DFT results

## clean gold (111) surface, ordered monolayer of the amine C10H6F17N (R-NH2 → RNH2*, R = 1H,1H,2H,2H-perfluorodecyl), 2.29 molecules per nm², 1 per cell
rev-vdW-DF2 results
remark: this kind of calculation missed its lab check; such tilts were far too large; without the herringbone reconstruction
tilt of the tails from the surface normal: 55 degrees

## clean tantalum (110) surface, ordered monolayer of the phosphonic acid C11H25O4P (R-PO(OH)2 → RPO3H* + ½ H2, R = 11-hydroxyundecyl), 4.35 molecules per nm², 1 per cell
rev-vdW-DF2 results
remark: this kind of calculation missed its lab check; such tilts were far too large
tilt of the tails from the surface normal: 38 degrees